DFT results

According to r²SCAN+SOC, Mo2As3 [C2/m] (+1.6% biaxial strain in the (001) plane, other dimensions held) has an electronic DOS in a window of about ±0.2 eV centered on the Fermi energy of 0.394 states/eV per atom.

At the LAK level, delta-TaN [Fm-3m] shows an electronic DOS in a window of about ±0.2 eV centered on the Fermi energy of 0.410 states/eV per atom and a mean Fermi velocity ⟨vF⟩ of 9.977 10⁵ m/s.

According to LDA, Cr4IrCoSi2 [P-4m2] (remark: doubtful) has an electronic DOS in a window of about ±0.2 eV centered on the Fermi energy of 0.884 states/eV per atom, a spin polarization near the Fermi level of 82.51 % and a maximum atom-resolved spin moment of 1.559 Bohr magnetons.

According to LDA, orthorhombic As1 Nb1 V2 [Cmcm, orthorhombic] has an electronic DOS in a window of about ±0.2 eV centered on the Fermi energy of 0.732 states/eV per atom.

According to r²SCAN-L, cubic Cu4 In1 Zn1 [F-43m, cubic] has an electronic DOS in a window of about ±0.2 eV centered on the Fermi energy of 0.415 states/eV per atom.

According to vdW-DF2, cubic Pd1 Ru1 Sc2 [Fm-3m, cubic] (with the lattice vectors of Sc2RuNi) has an electronic DOS in a window of about ±0.2 eV centered on the Fermi energy of 0.390 states/eV per atom and a mean Fermi velocity ⟨vF⟩ of 4.809 10⁵ m/s.

At the LDA level, Ga2Al2N3Sb [Cm] shows an electronic DOS in a window of about ±0.2 eV centered on the Fermi energy of 0.175 states/eV per atom.

At the PBEsol level, cubic Ag7 Ge1 [Fm-3m, cubic] (ε_biax = +0.5% in the (001) plane) shows an electronic DOS in a window of about ±0.2 eV centered on the Fermi energy of 0.273 states/eV per atom, an E_strain of 0.130 meV atom⁻¹ and a mean in-plane normal stress in the tension-positive convention of 0.348 GPa.

At the optB86b-vdW level, trigonal C2 Ge2 Ta3 Ti1 [P3m1, trigonal] shows an electronic DOS in a window of about ±0.2 eV centered on the Fermi energy of 0.449 states/eV per atom.

At the r²SCAN level, tetragonal Pd2 Ta5 [I4/mmm, tetragonal] (+2.4% [100] uniaxial strain) shows an electronic DOS in a window of about ±0.2 eV centered on the Fermi energy of 0.822 states/eV per atom and a stress along the uniaxial loading direction (positive for tension) of 3.391 GPa.

At the HSE06 level, cubic perovskite BaNbO3 [Pm-3m] (at 2 GPa) shows an electronic DOS in a window of about ±0.2 eV centered on the Fermi energy of 0.170 states/eV per atom.

According to SOGGA, orthorhombic Co1 Cs1 S2 [Immm, orthorhombic] (ε_biax = -1.5% in the (100) plane) has an electronic DOS in a window of about ±0.2 eV centered on the Fermi energy of 0.849 states/eV per atom, a spin polarization near the Fermi level of -30.27 % and a maximum atom-resolved spin moment of 0.704 Bohr magnetons.

At the r²SCAN level, rhombohedral Cs1 O3 Ru1 [R-3m, rhombohedral] (remark: doubtful: the average over energy may be far from the value at the Fermi level itself, and can even change the other way) shows an electronic DOS in a window of about ±0.2 eV centered on the Fermi energy of 0.474 states/eV per atom.

According to PBEsol, cubic Au2 Ga1 Mg1 [Fm-3m, cubic] (under biaxial strain of +2.4% in the (001) plane, other dimensions fixed) has an electronic DOS in a window of about ±0.2 eV centered on the Fermi energy of 0.302 states/eV per atom, a mean Fermi velocity ⟨vF⟩ of 10.45 10⁵ m/s and a mean in-plane normal stress in the tension-positive convention of 4.205 GPa.

At the r²SCAN level, monoclinic Ni1 Pd1 Si4 Ti2 [Pm, monoclinic] (-2.4% [010] uniaxial strain) shows an electronic DOS in a window of about ±0.2 eV centered on the Fermi energy of 0.368 states/eV per atom, an E_strain of 2.538 meV atom⁻¹ and a stress along the uniaxial loading direction (positive for tension) of -1.433 GPa.

According to vdW-DF2, NiIn2S4 [I-4] has an electronic DOS in a window of about ±0.2 eV centered on the Fermi energy of 0.590 states/eV per atom, a spin polarization near the Fermi level of -83.79 % and a maximum atom-resolved spin moment of 1.158 Bohr magnetons.

At the rVV10 level, rhombohedral Br6 Cu2 Rh1 [R-3, rhombohedral] (with the lattice vectors of Cu2RhCl6) shows an electronic DOS in a window of about ±0.2 eV centered on the Fermi energy of 0.806 states/eV per atom, a spin polarization near the Fermi level of -62.61 %, a Voigt–Reuss–Hill shear modulus of 14.10 GPa, an aggregate Young's modulus Y (VRH) of 39.34 GPa, an elastic constant C11 of 97.15 GPa and an elastic constant C12 of 60.35 GPa.

At the MVS level, rhombohedral Co1 Fe3 Ta2 [R-3m, rhombohedral] (moments aligned in the same direction) shows an electronic DOS in a window of about ±0.2 eV centered on the Fermi energy of 1.074 states/eV per atom, a spin polarization near the Fermi level of 10.35 % and a maximum atom-resolved spin moment of 2.397 Bohr magnetons.

At the MVS level, Mg2Sc2Ti [I4/mmm] shows an electronic DOS in a window of about ±0.2 eV centered on the Fermi energy of 0.598 states/eV per atom.

At the r²SCAN level, tetragonal Ca3 Ce1 Pd4 [P4/mmm, tetragonal] shows an electronic DOS in a window of about ±0.2 eV centered on the Fermi energy of 0.789 states/eV per atom, a spin polarization near the Fermi level of 53.01 % and a maximum atom-resolved spin moment of 0.872 Bohr magnetons.

According to PBEsol, tetragonal Cr2 N3 Ti2 [I4/mmm, tetragonal] has an electronic DOS in a window of about ±0.2 eV centered on the Fermi energy of 0.575 states/eV per atom.

At the PBEsol level, tetragonal Ag1 Al3 Ga3 Sr1 [P4mm, tetragonal] (ε_biax = -1% in the (100) plane) (remark: doubtful) shows an electronic DOS in a window of about ±0.2 eV centered on the Fermi energy of 0.246 states/eV per atom.

At the r²SCAN+D3(BJ)-ATM level, cubic Ba2 O6 Ru1 Zn1 [Fm-3m, cubic] (remark: not the ground state) shows an electronic DOS in a window of about ±0.2 eV centered on the Fermi energy of 0.501 states/eV per atom, a spin polarization near the Fermi level of 100 % and a maximum atom-resolved spin moment of 1.186 Bohr magnetons.

According to SCAN+rVV10, rhombohedral C3 Si4 Sn3 [R3m, rhombohedral] (remark: doubtful) has an electronic DOS in a window of about ±0.2 eV centered on the Fermi energy of 0.138 states/eV per atom.